Simulation summary

1. As(NMe2)3 adsorbed on α-cristobalite SiO2(101) with 4.9 single silanols per nm², coverage 0.61 per nm², intact: r²SCAN+rVV10 slab deformation energy 0.28 eV, adsorbate contribution to the deformation energy 0.09 eV, interaction term of the adsorption energy, with adsorbate and surface in their deformed geometries -1.36 eV, nonlocal correlation contribution to the adsorption energy (dispersion) -0.45 eV
2. Ti-substituted ZrO₂ (monoclinic, P21/c) with a Ti cation fraction of 6.25%, -1% biaxial strain relative to the polar phase's (111) plane, lowest-energy orientation for this phase, one Zr₃₀Ti₂O₆₄ SQS cell: LDA (remark: not checked against measurements; the monoclinic phase is strongly distorted) shortest pseudocubic lattice parameter 5.011 Å, second-longest pseudocubic lattice parameter 5.119 Å, longest pseudocubic lattice parameter 5.311 Å
3. α-PbO2-type TiO2 with 2 Te for Ti in 8 formula units, one quasi-random cell, stress-free: LDA (remark: the same calculation in r2SCAN+rVV10 missed its lab check; these methods wrongly put other TiO2 phases below rutile; the α-PbO2-type cell's phonons weren't tested) total energy with respect to the rutile phase -47.2 meV per formula unit
4. CF₂ on O-terminated TiN(111), with a full O layer occupying the next N layer's sites, intact molecule, surface coverage 1.08 nm^-2: r²SCAN+rVV10 (remark: an idealized termination) Bader net charge on the adsorbed molecule or its fragments 0.22 e, Φ(with adsorbate) − Φ(without adsorbate) 0.11 eV
5. H⁻ production by DEA to gas-phase CH₂FI with CHFI as the neutral fragment: r²SCAN-D4//ωB97X-D3(BJ) (remark: not checked against measurements) thermodynamic threshold energy at 0 K 3.29 eV
6. bare (111) face of copper, reaction Ru(tmm)(CO)3 → Ru(tmm)(CO)2* + CO* (Ru(tmm)(CO)3 = tricarbonyl(trimethylenemethane)ruthenium) at a full inhibitor layer of acetylacetone (enol) (bound by Hacac → C5H7O2* + ½ H2; 2.7 per nm²), less one molecule per cell,, 1.48 nm² periodic slab model: rev-vdW-DF2//r²SCAN+rVV10 (remark: not checked against measurements; the inhibitors move aside, over an unknown barrier) ΔE_rxn (separated reactants → adsorbed products) -0.89 eV
7. reaction Mo(PhEt)2* → Mo(PhEt)* + PhEt* on Mo(110) precovered with 4.6 H per nm², 1.75 nm² cell, PhEt: ethylbenzene: RPBE//rev-vdW-DF2 (remark: the path may rise further; any barrier to entering the layer is left out; only an estimate, as no saddle converged) E_TS − E(gas-phase reactant) 1.52 eV
8. CH₃* on the Si-terminated RhSi(011) surface (MnP structure type, axes b < a < c): rev-vdW-DF2 (remark: this method missed its lab check) E_ads (negative if bound) -2.63 eV, energy of formation from CH₄(g) and H₂(g) -0.17 eV
9. isolated neutral Ar–Br atom pair, lowest-energy state found, with respect to the isolated atoms: scalar-relativistic PBE0 (remark: not checked against measurements) interatomic potential at 1.8 Å 6.648 eV, interatomic potential at 2 Å 3.237 eV, interatomic potential at 2.2 Å 1.519 eV, interatomic potential at 2.4 Å 0.683 eV, interatomic potential at 2.6 Å 0.292 eV, interatomic potential at 2.8 Å 0.116 eV
10. Mo(C₆H₆)₂ adsorbed on the clean Ru(0001) surface, intact molecule, surface coverage 0.99 nm^-2: r²SCAN+rVV10 (remark: this method missed its lab check; partly dissociated, with a bond stretched by over 18%; at best metastable, as a reacted form is lower in r2SCAN+rVV10) adsorption energy E_ads (negative = exothermic) -3.22 eV
11. amorphous phase of In-Ga-Zn-O with 3:1:2 cation stoichiometry, O atom (bonded to 2 In and 1 Zn; 3.18 Å from the defect) at interstitial H (charge -1; as H on metal; nearest metals Zn at 1.7 Å, Zn at 1.7 Å, In at 3.0 Å, In at 3.2 Å and Ga at 3.3 Å): HSE06 on r²SCAN geometries (remark: such values missed their lab check; a learned potential made the glass; the structure isn't a minimum in HSE06; usually not the lowest form at this charge; includes a lasting rearrangement of the glass) C_Q (e²qQ/h) of ¹⁷O 4.29 MHz
12. alpha-aluminum oxide, As atom occupying an Al lattice site, charge -1, spin 1/2, about C3 symmetry, nucleus: Al with 6 O at 1.85 to 1.99 Å, 4.63 Å from the atom with the most spin, mean of 3 alike: DD-PBE0 on HSE06 geometries ²⁷Al nuclear quadrupole coupling constant (NQCC) 2.58 MHz, Voronoi atomic spin population ρ 0.001 electrons
13. amorphous In-Zn-O with In:Zn = 1:2, Zn atom (neighbours O at 1.93, 1.94, 2.07 and 2.08 Å; H at 1.79 Å; nearest metal Zn at 2.99 Å; 1.79 Å from the defect) at interstitial H (charge 0; as H on metal; nearest metals Zn at 1.8 Å, Zn at 2.0 Å, In at 2.2 Å, Zn at 3.1 Å and Zn at 3.1 Å): LAK on r²SCAN geometries (remark: a learned potential made the glass; the structure isn't a minimum in HSE06; the isotropic part lacks core polarization; this form is never the stable one in HSE06) isotropic HFCC of ⁶⁷Zn -51.5 MHz, principal ⁶⁷Zn HFCC (smallest in magnitude) -42.2 MHz, ⁶⁷Zn hyperfine principal value (intermediate in magnitude) -43.4 MHz, largest-magnitude ⁶⁷Zn A-tensor principal component -69.0 MHz
14. W(CH₃NCH₂)_ads → W_ads + CH₃NCH₂_ads on tungsten (110): rev-vdW-DF2 (remark: this method puts whole depositions too far uphill) reaction energy with each species adsorbed separately -0.31 eV
15. amorphous In-Ga-O with In:Ga = 3:1, O atom (bonded to 4 In; to 3 In without the defect; 2.89 Å from the defect) at interstitial H (charge +1; as a hydroxyl; nearest metals In at 2.6 Å, In at 2.7 Å, In at 2.8 Å, In at 2.9 Å and In at 3.0 Å): HSE06 on r²SCAN geometries (remark: such values missed their lab check; a learned potential made the glass; includes a lasting rearrangement of the glass) C_Q (e²qQ/h) of ¹⁷O -3.70 MHz
16. the gas-phase dissociation HfCl(NH2)3 → Hf(NH2)3 + Cl: CCSD(T)//ωB97X-D3(BJ) (remark: not checked against measurements) 0 K bond dissociation energy 5.47 eV